Within PBEsol on HSE06 geometries, Ni at the Al position (Ni$_\text{Al}$) in alpha-Al$_{2}$O$_{3}$ (charge -2, spin 1/2, about C1 symmetry, nucleus: O with 3 Al at 1.78 to 1.87 Å, 2.37 Å from the atom with the most spin) is found to have an a$_{iso}$(¹⁷O) of -4.87 MHz, a ¹⁷O dipolar hyperfine coupling T (A∥ = a$_{iso}$ + 2T) of -2.31 MHz, a ¹⁷O quadrupole coupling constant of 2.73 MHz and a site spin magnetisation (Voronoi-cell integration) of 0.009 electrons.
Within PBEsol on HSE06 geometries, Al on Ga's site next to Fe on Ga's site in beta-Ga2O3 (C2/m) (charge 0, spin 5/2, on the Ga site with 6 O at a mean 2.00 Å and the Ga site with 6 O at a mean 2.00 Å, about C1 symmetry, nucleus: O with 2 Ga at 1.83 Å and 1 Fe at 1.96 Å, 1.96 Å from the atom with the most spin) is found to have an a$_{iso}$(¹⁷O) of -16.8 MHz, a ¹⁷O dipolar hyperfine coupling T (A∥ = a$_{iso}$ + 2T) of -1.49 MHz, a ¹⁷O quadrupole coupling constant of 5.39 MHz and a site spin magnetisation (Voronoi-cell integration) of 0.146 electrons.
Within HSE06 hybrid DFT, the O–Zr complex (O$_\text{i}$–Zr$_\text{Hf}$) in HfO$_{2}$ (Pca2$_{1}$) (charge -1, spin 1/2, about C1 symmetry, nucleus: O with 1 O at 2.00 Å, 2 Hf at 2.06 to 2.07 Å and 1 Zr at 2.32 Å, part of the defect, 2.0 Å from the atom with the most spin) (remark: this charge is never the stable one; the electron may be partly the host's own) is found to have an a$_{iso}$(¹⁷O) of -89.1 MHz, a ¹⁷O dipolar hyperfine coupling T (A∥ = a$_{iso}$ + 2T) of -60.6 MHz, a ¹⁷O quadrupole coupling constant of -6.35 MHz, an EFG asymmetry parameter η of 0.48, a site spin magnetisation (Voronoi-cell integration) of 0.368 electrons and a net s-electron spin within the atom's projector augmented-wave sphere of 0.013 electrons.
The Hf–C complex (Hf$_\text{Zr}$–C$_\text{O}$) in monoclinic ZrO$_{2}$ (P2$_{1}$/c) (charge -1, spin 1/2, on the O site with 4 Zr at a mean 2.21 Å, about C1 symmetry, nucleus: O with 4 Zr at 2.14 to 2.28 Å, 2.69 Å from the atom with the most spin) was studied in HSE06 hybrid DFT (remark: this charge is never the stable one), where its a$_{iso}$(¹⁷O) equals -5.83 MHz, its ¹⁷O dipolar hyperfine coupling T (A∥ = a$_{iso}$ + 2T) equals -4.20 MHz, its ¹⁷O quadrupole coupling constant equals -0.79 MHz, its EFG asymmetry parameter η equals 0.58, its site spin magnetisation (Voronoi-cell integration) equals 0.023 electrons and its net s-electron spin within the atom's projector augmented-wave sphere equals 0.001 electrons.